Calculated properties

compound & space group & functional & formation energy [eV per atom] \\
\hline
PtCo$_{3}$ & Imm2, orthorhombic & DFT-PBEsol & -0.03 \\